Computed values

a pair of neutral Ca and Mn atoms in vacuum (spin-polarized (unrestricted), lowest state found) was studied in scalar-relativistic ωB97M-V (remark: unlike r2SCAN's), where its excess of α over β electrons at an interatomic distance of 1.4 Å equals 3 and its excess of α over β electrons at an interatomic distance of 2.2 Å equals 5.

a pair of neutral Mg and Ar atoms in vacuum (spin-polarized (unrestricted), lowest state found) was studied in scalar-relativistic r²SCAN, where its excess of α over β electrons at an interatomic distance of 0.5 Å equals 2, its excess of α over β electrons at an interatomic distance of 0.6 Å equals 2, its excess of α over β electrons at an interatomic distance of 0.7 Å equals 0.00, its excess of α over β electrons at an interatomic distance of 0.8 Å equals 0.00, its excess of α over β electrons at an interatomic distance of 0.9 Å equals 0.00 and its excess of α over β electrons at an interatomic distance of 1 Å equals 0.00.

Within scalar-relativistic r²SCAN, a pair of neutral Ga and As atoms in vacuum (spin-polarized (unrestricted), lowest state found) is found to have an excess of α over β electrons at an interatomic distance of 0.25 Å of 2, an excess of α over β electrons at an interatomic distance of 0.3 Å of 0.00, an excess of α over β electrons at an interatomic distance of 0.35 Å of 0.00, an excess of α over β electrons at an interatomic distance of 0.4 Å of 0.00, an excess of α over β electrons at an interatomic distance of 0.45 Å of 4 and an excess of α over β electrons at an interatomic distance of 0.5 Å of 2.

Within scalar-relativistic LDA, a pair of neutral N and Sb atoms in vacuum (spin-polarized (unrestricted), lowest state found) (remark: unlike r2SCAN's) is found to have an excess of α over β electrons at an interatomic distance of 1 Å of 0.00.